Simulation summary

PBEsol ΔSCF on r2SCAN+rVV10 geometries predicts that a C atom (in C7H13HfN2; bonded to H, 2 C and Hf; one of 5 alike) of the adsorbed product of the step O-Hf(C5H5)(NMe2)2* + NH3 → O-Hf(C5H5)(NH2)(NMe2)* + HNMe2 (earlier: HfCp(NMe2)3 binds at O-H and loses NMe2 as HNMe2) on α-cristobalite SiO₂(101) surface with 4.9 single silanol groups per nm² (coverage 0.61 per nm²) (remark: its lab check passed, but had no case like this; the product may have lower forms) has a C 1s core-electron binding energy (CEBE) from the adsorbate-free substrate's vacuum level on a scale anchored to one measured line of 290.57 eV.
RPBE ΔSCF on r2SCAN+rVV10 geometries gives a C atom (bonded to 3 H and N; one of 8 alike) of gaseous tetrakis(dimethylamido)molybdenum (Mo(NMe2)4) (isolated molecule) (remark: its lab check passed, but lacked some of these elements) a C 1s XPS binding energy on the vacuum scale with single-line experimental calibration of 290.49 eV and a carbon 1s core-electron binding energy shift (ΔCEBE) from C bonded to 4 H in gaseous CH₄ of -0.35 eV.
PBEsol ΔSCF on r2SCAN+rVV10 geometries gives a C atom (bonded to 3 H and Si; one of 3 alike) of intact adsorbed SiMe3(OH) on bare Ru(0001) (coverage 0.99 per nm²) (remark: its lab check passed, but had no case like this) a C 1s core-electron binding energy (CEBE) from E_F on a scale anchored to one measured line of 283.92 eV.
RPBE ΔSCF on r2SCAN+rVV10 geometries predicts that a C atom (bonded to 2 O and C) of intact adsorbed acetic acid on Mo(110) slab with a p(2×1) array of O adatoms in threefold-coordinated hollows (½ monolayer) (coverage 0.89 per nm²) has a C 1s core-electron binding energy (CEBE) from E_F on a scale anchored to one measured line of 287.43 eV.
r2SCAN ΔSCF on r2SCAN+rVV10 geometries predicts that a C atom (bonded to H, 2 C and Fe; one of 10 alike) of gaseous bis(cyclopentadienyl)iron (FeCp2) (isolated molecule) has a C 1s XPS binding energy on the vacuum scale with single-line experimental calibration of 290.05 eV, a carbon 1s core-electron binding energy shift (ΔCEBE) from C bonded to 4 H in gaseous CH₄ of -0.79 eV, an initial-state contribution to the C 1s core-level shift relative to C bonded to 4 H in gas-phase CH₄ of 0.79 eV and a final-state relaxation contribution to the C 1s chemical shift from carbon bonded to 4 hydrogen atoms in the free CH₄ molecule of -1.58 eV.
PBEsol ΔSCF on r2SCAN+rVV10 geometries gives a C atom (bonded to H and 2 C, and to Ti of the surface; one of 2 alike) of intact adsorbed thiophene on bare TiN(100) (coverage 0.86 per nm²) (remark: its lab check passed, but had no case like this) a C 1s core-electron binding energy (CEBE) from E_F on a scale anchored to one measured line of 284.58 eV.
RPBE ΔSCF on r2SCAN+rVV10 geometries gives a C atom (in C10H9Ru; bonded to H, 2 C and Ru; one of 9 alike) of the adsorbed product of the step RuCp2 → C10H9Ru* + H* (RuCp2 dissociates at a C-H bond of a ring) on Ir(111), with a quarter layer of O in fcc hollows (2×2) (coverage 0.98 per nm²) (remark: its lab check passed, but had no case like this; the product may have lower forms) a C 1s core-electron binding energy (CEBE) from E_F on a scale anchored to one measured line of 284.39 eV.
r2SCAN ΔSCF on r2SCAN+rVV10 geometries predicts that a C atom (in C6H18N3Si; bonded to 3 H and N; one of 6 alike) of reacted SiH(NMe2)3 (split into C6H18N3Si (on Al and Ni) and H (on Ni)) on bare NiAl(110) (coverage 1.08 per nm²) (remark: its lab check passed, but had no case like this; other products may be lower; the hole is probably overscreened in this small cell) has a C 1s core-electron binding energy (CEBE) from E_F on a scale anchored to one measured line of 285.85 eV.
r2SCAN ΔSCF on r2SCAN+rVV10 geometries gives a C atom (in CHO2; bonded to H and 2 O) of reacted HCOOH (split into CHO2 (on Al) and H (on O)) on bare α-Al2O3(0001) (coverage 0.73 per nm²) (remark: other products may be lower; less sure, as electrons probably drifted into a level that the hole pulls down) a C 1s core-electron binding energy (CEBE) from the adsorbate-free substrate's vacuum level on a scale anchored to one measured line of 293.47 eV.
RPBE ΔSCF on r2SCAN+rVV10 geometries gives a C atom (bonded to 3 H and Al, and to Ni of the surface; C-Al 2.14 Å, C-surface Ni 2.15 Å) of intact adsorbed AlMe3 on clean NiSi(010) (Pnma setting, b the shortest axis) (coverage 0.89 per nm²) (remark: its lab check passed, but had no case like this; the thin slab distorts; the surface is metastable, as it has a lower form; at best metastable, as a reacted form is lower) a C 1s core-electron binding energy (CEBE) from E_F on a scale anchored to one measured line of 283.80 eV.
PBEsol ΔSCF on r2SCAN+rVV10 geometries predicts that a C atom (bonded to 2 H, N and C) of intact adsorbed BuNH2 on hydroxylated monoclinic HfO2(-111), with 2.3 terminal OH and 2.3 bridging OH per nm² (coverage 0.76 per nm²) (remark: its lab check passed, but had no case like this) has a C 1s core-electron binding energy (CEBE) from the adsorbate-free substrate's vacuum level on a scale anchored to one measured line of 291.01 eV.
PBEsol ΔSCF on r2SCAN+rVV10 geometries predicts that a C atom (bonded to 3 H and N, and to Ru of the surface; one of 2 alike) of intact adsorbed Sn(NMe2)4 on clean RuAl(110) surface (coverage 1.00 per nm²) (remark: its lab check passed, but had no case like this; partly dissociated, with a bond stretched by over 18%; at best metastable, as a reacted form is lower) has a C 1s core-electron binding energy (CEBE) from E_F on a scale anchored to one measured line of 285.24 eV.
r2SCAN ΔSCF on r2SCAN+rVV10 geometries gives a C atom (bonded to 3 H and C; C-C 1.48 Å) of intact adsorbed acetylacetone (enol) on clean (0001) surface of β-Si₃N₄ (coverage 0.67 per nm²) (remark: its lab check passed, but had no case like this; the surface is metastable, as it has a lower form; at best metastable, as a reacted form is lower) a C 1s core-electron binding energy (CEBE) from the adsorbate-free substrate's vacuum level on a scale anchored to one measured line of 291.61 eV.
PBEsol ΔSCF on r2SCAN+rVV10 geometries predicts that a C atom (bonded to 2 H and 2 C) of gaseous (3-aminopropyl)triethoxysilane (APTES) (isolated molecule) has a C 1s XPS binding energy on the vacuum scale with single-line experimental calibration of 290.25 eV and a carbon 1s core-electron binding energy shift (ΔCEBE) from C bonded to 4 H in gaseous CH₄ of -0.59 eV.
RPBE ΔSCF on r2SCAN+rVV10 geometries gives a C atom (bonded to F and 2 C, and to Rh of the surface; one of 2 alike) of intact adsorbed hexafluorobutadiene on bare (111)-oriented rhodium surface (coverage 1.01 per nm²) (remark: its lab check passed, but had no case like this) a C 1s core-electron binding energy (CEBE) from E_F on a scale anchored to one measured line of 285.33 eV.
r2SCAN ΔSCF on r2SCAN+rVV10 geometries predicts that a C atom (bonded to 3 H and C) of intact adsorbed Pt(MeCp)Me3 on clean Si(100)-p(2×2) surface with asymmetric dimers (coverage 0.85 per nm²) (remark: its lab check passed, but had no case like this; partly dissociated, with a bond stretched by over 18%; at best metastable, as a reacted form is lower) has a C 1s core-electron binding energy (CEBE) from the adsorbate-free substrate's vacuum level on a scale anchored to one measured line of 290.16 eV.
PBEsol ΔSCF on r2SCAN+rVV10 geometries predicts that a C atom (bonded to H and 2 C) of gaseous propene (isolated molecule) has a C 1s XPS binding energy on the vacuum scale with single-line experimental calibration of 290.86 eV and a carbon 1s core-electron binding energy shift (ΔCEBE) from C bonded to 4 H in gaseous CH₄ of 0.02 eV.
PBEsol ΔSCF on r2SCAN+rVV10 geometries predicts that a C atom (in C4HF5; bonded to 2 F and C, and to N of the surface) of reacted hexafluorobutadiene (split into C4HF5 (with H from the slab, on N) and F (with no bond to the surface)) on (3NH₂ + NH₃)/AlN(0001) with one adsorbate on each top-layer Al (coverage 1.00 per nm²) (remark: its lab check passed, but had no case like this; the slab has an unscreened polarization field; the slab's own field lowers the top's lines by roughly 0.55 eV against the substrate's; other products may be lower) has a C 1s core-electron binding energy (CEBE) from the adsorbate-free substrate's vacuum level on a scale anchored to one measured line of 293.69 eV.